Simulation summary

a-InGaZnO4 obtained at a quenching rate of 270 K ps⁻¹, O atom (neighbours Ga at 1.84 Å (which has 4 O), In at 2.10 Å (5 O), In at 2.13 Å (6 O)), defect-free, quenched sample 8, 1 eV broadening, energy scale calibrated to ZnO's measured peak by r2SCAN with half a core hole (remark: not checked against measurements; a learned potential made the glass) => peak cross-section of the O K-edge absorption (1st of 2 peaks) 1.03 Mb, peak cross-section of the O K-edge absorption (2nd of 2 peaks) 0.88 Mb
amorphous oxide of Ga and Zn in the atomic ratio 2:1, O atom (neighbours Ga at 1.82 Å (which has 4 O), Zn at 1.87 Å (4 O), Zn at 1.93 Å (4 O)), defect-free, quenched sample 7, 1 eV broadening, energy scale calibrated to ZnO's measured peak by r2SCAN with a full core hole (remark: not checked against measurements; a learned potential made the glass) => peak cross-section of the O K-edge absorption (1st of 2 peaks) 1.37 Mb, peak cross-section of the O K-edge absorption (2nd of 2 peaks) 0.87 Mb